First-principles data

tetragonal (P42/nmc) HfO2 with Ti on 6.25% of the cation sites, clamped to the polar phase's (111) plane at +1% biaxial strain, in its own lowest orientation, one quasi-random Hf30Ti2O64 cell by r2SCAN+rVV10 (remark: this method missed its lab check; the tetragonal cell is distorted, and is tetragonal only on average) -> energy referenced to the polar Pca21 film 55.0 meV per formula unit
P21/c Hf0.5Zr0.5O2 with 6.25% of the cations replaced by Gd, charge-balanced by O vacancies at 1.56% site concentration, clamped to the polar phase's (111) plane at +3% biaxial strain, in its own lowest orientation, one quasi-random Hf15Zr15Gd2O63 cell by PBEsol (remark: not checked against measurements) -> energy referenced to the polar Pca21 film -42.2 meV per formula unit
polar o-ZrO2 with 3.12% of the cations replaced by Sr and 1.56% of the O sites left vacant as compensation, clamped to the polar phase's (001) plane at +1% biaxial strain, in its own lowest orientation, one quasi-random Zr31SrO63 cell by HSE06 on r2SCAN+rVV10 geometries (remark: not checked against measurements) -> energy referenced to the polar Pca21 film -5.7 meV per formula unit
polar o-Hf0.5Zr0.5O2 with 3.12% of the cations replaced by Ca and 1.56% of the O sites left vacant as compensation, clamped to the polar phase's (001) plane at -1% biaxial strain, in its own lowest orientation, one quasi-random Zr16Hf15CaO63 cell by HSE06 on r2SCAN+rVV10 geometries (remark: not checked against measurements) -> energy referenced to the polar Pca21 film 0.0 meV per formula unit
Mg-doped tetragonal (P42/nmc) HfO2 with Mg on 3.12% of cation sites and compensating vacancies on 1.56% of O sites, clamped to the polar phase's (111) plane at 0% biaxial strain, in its own lowest orientation, one quasi-random Hf31MgO63 cell by r2SCAN (remark: the same calculation in r2SCAN+rVV10 missed its lab check; the tetragonal cell is distorted, and is tetragonal only on average) -> energy referenced to the polar Pca21 film 51.9 meV per formula unit
polar o-ZrO2 with 6.25% of the cations replaced by Y and 1.56% of the O sites left vacant as compensation, clamped to the polar phase's (111) plane at -1% biaxial strain, in its own lowest orientation, one quasi-random Zr30Y2O63 cell by LDA (remark: not checked against measurements) -> energy referenced to the polar Pca21 film -0.3 meV per formula unit
ZrO2 in space group Pca2₁ (No. 29), clamped to the polar phase's (001) plane at +3% biaxial strain, in its own lowest orientation by HSE06 on r2SCAN+rVV10 geometries (remark: not checked against measurements) -> energy referenced to the polar Pca21 film -21.3 meV per formula unit
monoclinic (P21/c) Hf0.5Zr0.5O2 with Ti on 6.25% of the cation sites, clamped to the polar phase's (001) plane at -2% biaxial strain, in its own lowest orientation, one quasi-random Hf15Zr15Ti2O64 cell by HSE06 on r2SCAN+rVV10 geometries (remark: not checked against measurements) -> energy referenced to the polar Pca21 film -58.0 meV per formula unit
polar o-ZrO2 with 6.25% of the cations replaced by Sc and 1.56% of the O sites left vacant as compensation, clamped to the polar phase's (001) plane at -2% biaxial strain, in its own lowest orientation, one quasi-random Zr30Sc2O63 cell by r2SCAN (remark: not checked against measurements) -> energy referenced to the polar Pca21 film -23.8 meV per formula unit
HfO2 (monoclinic, P21/c), clamped to the polar phase's (101) plane at 0% biaxial strain, in its own lowest orientation by PBEsol (remark: not checked against measurements; the monoclinic phase is strongly distorted) -> energy referenced to the polar Pca21 film 64.8 meV per formula unit
antipolar orthorhombic (Pbca) ZrO2 with Ge on 6.25% of the cation sites, clamped to the polar phase's (001) plane at +1% biaxial strain, in its own lowest orientation, one quasi-random Zr30Ge2O64 cell by HSE06 on r2SCAN+rVV10 geometries (remark: not checked against measurements) -> energy referenced to the polar Pca21 film 46.4 meV per formula unit
polar orthorhombic (Pca21) ZrO2 with Ti on 6.25% of the cation sites, clamped to the polar phase's (001) plane at -2% biaxial strain, in its own lowest orientation, one quasi-random Zr30Ti2O64 cell by HSE06 on r2SCAN+rVV10 geometries (remark: not checked against measurements) -> energy referenced to the polar Pca21 film -17.6 meV per formula unit